Calculated properties

Task: estimate the r2SCAN result for Ni3Sn7(310) surface in Im-3m (ISPIN = 1).
Answer: work function 4.29 eV

Q: What does r2SCAN give for Cu2GaAlSe4 in I-4?
A: The density is 5.17 g/cm³, the energy above competing phases is 1 meV/atom and the cohesive energy is 3.71 eV/atom.

Q: What does rev-vdW-DF2 give for AgAu5Si in P4/mmm?
A: The energy of formation is -0.03 eV/atom.

Task: estimate the r2SCAN+rVV10 result for Ta3NbSe2 in P4mm.
Answer: volume 18.9 Å³/atom

Task: estimate the HSE06 result for rhombohedral BiFeO3 in R3c (remark: with a line 73% as strong at 76 cm⁻¹).
Answer: strongest Raman line above 50 cm⁻¹ in HSE06 155 cm⁻¹

Q: What does r2SCAN give for GdNiSb in F-43m?
A: The density is 8.66 g/cm³, the energy above competing phases is -41 meV/atom and the cohesive energy is 4.67 eV/atom.

Task: estimate the Meep, on r2SCAN with the gap of HSE06 result for Pb2ZrTiO6 in Fm-3m.
Answer: efficiency of a flat lens's zone at 532 nm 67.8 %

Task: estimate the the bands' velocities (r2SCAN, with PBEsol's spin-orbit correction) result for ReAl in P4/nmm.
Answer: plasma energy in r2SCAN 1.94 eV

Q: What does r2SCAN+rVV10 give for SnSb3 in R-3m?
A: The width of the hyperbolic range of photon energy is 0.00 eV, the chroma C* is 3, the lightness L* is 90, the redness a* is -2, the yellowness b* is -2 and the least plasma energy over polarisations is 3.59 eV.

Q: What does HSE06 without spin-orbit coupling, over all directions give for Ba2SrUO6 in Fm-3m (carriers: electrons) (remark: or more)?
A: The mean electron mass is 50.00 m_e.

Q: What does DD-r2SCANH with spin-orbit coupling give for BaLa2ZnO5 in I4/mcm?
A: The excess of the least direct gap over the band gap by DD-r2SCANH is 0.33 eV.

Q: What does r2SCAN+D4 give for Y4BiTe3 in I4/mmm?
A: The net moment is 0.00 μB/atom.